DFT results

With r²SCAN, we obtain for monoclinic In4BaSe7 [Pc] (temperature: 300) a largest principal value of the r2SCAN BTE lattice thermal conductivity tensor at 300 K of 0.40 W/m-K, a direction-averaged phonon thermal conductivity of the isotopically pure crystal at 300 K from the Boltzmann transport equation with r2SCAN of 0.35 W/m-K, a four-phonon contribution to the total scattering rate of heat-carrying phonons at 300 K (BTE, r2SCAN) of 16.4 %, a mean free path above which phonons carry half of the heat at 300 K (Boltzmann transport, r²SCAN) of 10.6 nm, a lattice thermal conductivity κ_a at 300 K from r2SCAN BTE calculations of 0.40 W/m-K and a r2SCAN lattice thermal conductivity κ_L in the b direction at 300 K from the phonon Boltzmann equation of 0.32 W/m-K. Calculations on cubic Y3LaO6 [Ia-3] with HSE yield a calculated energy band gap of 5.51 eV. With r²SCAN, we obtain for rhombohedral Be4HgTe4 [R3m] an average volume per atom of 24.4 Å³/atom. With r²SCAN, we obtain for a (121)-oriented surface of orthorhombic VCaO3 a vacuum work function of 4.19 eV. With r2SCAN+rVV10, we obtain for a (114)-oriented surface of tetragonal Sn4CaTe5 [I4/mmm] a surface energy σ of 0.38 J/m². Calculations on MnFeCoGe [P42/mmc] with revTPSS yield an average volume per atom of 11.2 Å³/atom. With HSE, we obtain for CsTl4InAl4Ge5O20 [P-4] a calculated min. direct gap of 4.77 eV, a D_calc of 4.58 g/cc and a formation energy ΔE_cp relative to the most competing phases of 15 meV per atom. With r2SCAN+rVV10, we obtain for rhombohedral Sn3TiO5 [R3] a shear modulus μ of 19 GPa and an E-modulus of 49 GPa. Calculations on monoclinic BiSrO3 [P21/c] with HSE yield a calculated energy band gap of 1.39 eV. With r²SCAN, we obtain for L12 Ga3Sc [Pm-3m] a lowest principal value of ρ_e-ph at 300 K from the r2SCAN functional of 12.63 μΩ·cm, a ρ_max/ρ_min over crystal directions in r2SCAN of 1.00, a phonon-limited resistivity at 77 K from the Ziman formula (r2SCAN) of 1.93 μΩ·cm, a temperature coefficient of the phonon-limited resistivity at 300 K in r2SCAN of 0.364 % per K, an electron transport lifetime τ_tr at 300 K (Drude model, r2SCAN) of 7.6 fs and a r2SCAN plasma frequency of 7.13 eV. Calculations on cubic B2O3 [Ia-3] with r²SCAN yield a D_calc of 1.31 g/cc, a formation energy ΔE_cp relative to the most competing phases of 37 meV per atom and an E_coh of 6.69 eV/atom. When B2O3 (amorphous) is measured, the density is 1.85 g/cm³ (annealed glass). When B2O3 (phase not stated) is measured, the cohesive energy is 3145.7 kJ/mol (298.15 K, enthalpy of atomisation at 298 K). Calculations on MnAlSi [I4mm] (temperature: 300, grain: 20, mass of: Al, mass: 69.7) with Boltzmann equation in r2SCAN, with Al's mass set to 69.7 yield a κ_l,avg (T = 300 K, grain size 20 nm, BTE/r2SCAN, mass of one species altered) of 7.62 W/m-K. With AMSET, without screening, in r2SCAN with spin-orbit coupling, we obtain for rhombohedral MoO3 [R3] (temperature: 900, carriers: electrons, doping: 19) an AMSET thermopower at n = 10¹⁹ cm⁻³ and T = 900 K of -598 μV K⁻¹. Calculations on monoclinic MgPbSi2O6 [C2/c] (temperature: 300) with r²SCAN yield a largest principal value of the r2SCAN BTE lattice thermal conductivity tensor at 300 K of 5.85 W/m-K, a direction-averaged phonon thermal conductivity of the isotopically pure crystal at 300 K from the Boltzmann transport equation with r2SCAN of 4.57 W/m-K, a four-phonon contribution to the total scattering rate of heat-carrying phonons at 300 K (BTE, r2SCAN) of 6.0 %, a mean free path above which phonons carry half of the heat at 300 K (Boltzmann transport, r²SCAN) of 17.1 nm, a lattice thermal conductivity κ_a at 300 K from r2SCAN BTE calculations of 4.31 W/m-K and a r2SCAN lattice thermal conductivity κ_L in the b direction at 300 K from the phonon Boltzmann equation of 3.48 W/m-K. With r²SCAN, we obtain for Ag2ZnSnTeS3 [Cm] a clamped-ion dielectric permittivity ε(∞) of 8.04. Calculations on tetragonal TaTi4N5 [I4/m] with r²SCAN yield a shear modulus μ of 195 GPa and an E-modulus of 482 GPa. Calculations on KSi2As3 [C2/c] (temperature: 300) with Boltzmann equation in r2SCAN yield a mean κ_lat at T = 300 K obtained by solving the phonon Boltzmann equation with r2SCAN force constants of 1.28 W/m-K, a minimum over directions of the lattice thermal conductivity κ_l at 300 K from r2SCAN Boltzmann transport of 0.40 W/m-K, a κ_L,max/κ_L,min at 300 K (r2SCAN, BTE) of 4.30, a mean relative phonon linewidth at 300 K (r2SCAN) of 2.6 % and a wave-like tunneling fraction of the lattice thermal conductivity at 300 K calculated with r2SCAN of 24 %. Calculations on a (001)-oriented surface of orthorhombic Ga6Cu6Mg [Immm] with r²SCAN yield a surface energy σ of 0.97 J/m². With r²SCAN, we obtain for orthorhombic FeTh2B10 [Pbam] a total magnetic moment per atom of 0.00 μB per atom. Calculations on ZrNb2WO4(AsO4)4 [Pm] with r2SCAN+rVV10 yield a calculated min. direct gap of 3.05 eV. With r2SCAN+U, we obtain for monoclinic PdCuO3 [C2/m] an average volume per atom of 10.5 Å³/atom. With r2SCAN+rVV10, we obtain for a (210)-oriented surface of cubic LaTlSe2 [Fd-3m] a surface energy σ of 0.63 J/m². With GGA-PBEsol, we obtain for tetragonal InPd2Sb [P4/mmm] a bulk modulus of 127 GPa. Calculations on trigonal TiHf2C3 [P-3m1] with r²SCAN yield a total magnetic moment per atom of 0.00 μB per atom. With r2SCAN+rVV10, we obtain for Cu6HfTaTe7I [R3m] a total magnetic moment per atom of 0.00 μB per atom. With r²SCAN, we obtain for monoclinic Ir2Al2CaSr3SbAsO6 [Pc] (NM calculation) an enthalpy of formation of -2.38 eV/atom. With r²SCAN, we obtain for triclinic Y5Gd3O12 [P1] an average volume per atom of 15.2 Å³/atom. Calculations on rhombohedral In3GeTe4 [R-3m] with r2SCAN+rVV10 yield a shear modulus μ of 17 GPa and an E-modulus of 47 GPa. Calculations on tetragonal Pb4NiCs [I4/mcm] with r2SCAN, from the Fermi surface yield an average plasma frequency of 2.77 eV. With r2SCAN+rVV10, we obtain for monoclinic As2Te3 [P21/c] a shear modulus μ of 9 GPa and an E-modulus of 23 GPa. With Boltzmann equation in the hybrid HSE06, we obtain for rhombohedral NiGe2O5 [R3] (temperature: 300) (remark: without scattering by spins) a direction-averaged lattice thermal conductivity κ_lat at 300 K from the HSE06 phonon BTE of 7.81 W/m-K, a κ_L along the lowest-κ direction at 300 K (HSE06, BTE) of 5.02 W/m-K and a highest-to-lowest directional ratio of lattice thermal conductivity κ_l at 300 K obtained by solving the BTE with HSE06 of 1.83. With r²SCAN, we obtain for trigonal Sc6N7 [P-3m1] (element: Sc) an average Sc 2p3/2 screening shift of 1.06 eV.